Formula & System & Theory & Remark & Result \\
\hline
interstitial O in a stack of amorphous HfO2 between Ru(0001) electrodes & 3.0 Å from the electrode's outer plane at interface 1, 10.5×10¹³ per cm² & r²SCAN & one site in one model; includes another atom's leaving its site; only one void was searched; not checked against measurements & formation energy at the metal gate Fermi level, chemical potential from O$_2$ molecules -1.89 eV \\
Sr_Al substitution in the Mo(110)/amorphous Al$_2$O$_3$/Mo(110) sandwich containing 6.2 extra O per nm² & at interface 1, 2.4 Å from the electrode's outer plane, bonded to 5 O, 8.9×10¹³ per cm² & HSE & one site in one model; a hybrid's energy for a metal is a doubtful reference; not checked against measurements & formation energy at the electrode's Fermi level (against fcc Sr and fcc Al) 1.68 eV \\
substitutional La_Ti in the a-HfO$_2$-based stack between TiN(001) electrodes, O excess 5.2 nm⁻² & at interface 1, 1.2 Å away from the last atomic plane of the electrode, bonded to 5×N and 1×O, 8.6×10¹³ cm⁻² & GGA-PBEsol & one site in one model; includes a wider rearrangement of the stack; not checked against measurements & energy to form the defect with electrons exchanged at the electrode Fermi level and atoms with dhcp lanthanum and hcp titanium -0.20 eV \\
substitutional Si_Zr in the a-ZrO$_2$-based stack between TiN(001) electrodes, O excess 5.2 nm⁻² & at interface 1, 2.5 Å away from the last atomic plane of the electrode, bonded to 1×N and 6×O, 8.6×10¹³ cm⁻² & LAK & one site in one model; includes a wider rearrangement of the stack; not checked against measurements & formation energy with the Fermi level aligned to that of the electrode, using Si and hcp Zr as reference states 2.98 eV \\
interstitial H in a stack of amorphous Ta2O5 between TiN(001) electrodes with 5.2 more O per nm² & 3.3 Å inside the electrode from interface 1, 8.6×10¹³ per cm² & r²SCAN & one site in one model; not checked against measurements & formation energy at the metal gate Fermi level, chemical potential from H$_2$ molecules 2.32 eV \\